First-principles data

Experiment gives ZrO2 (tetragonal, P42/nmc) a smallest direct gap of 5.87 eV (film, nanostructure, 5 nm layers in Al2O3 nanolaminate, Al2O3 absorption subtracted, optical transmission and reflection). We ran PBEsol+SOC on ZrO2 (P42/nmc) and found that its calculated min. direct gap is 4.110 eV.
We ran rev-vdW-DF2 on O3 Pb1 Zr1 (P4mm) and found that its calculated min. direct gap is 2.640 eV.
When Au1 O2 Sb1 (R-3m) is calculated with hybrid DFT (HSE06), the calculated VBM–CBM gap is 0.90 eV.
We ran DFT-PBE on BaLaCo2O6 (P4/mmm) (spins alternating (001) planes) and found that its DOS within ~0.2 eV of EF is 0.837 states/eV per atom.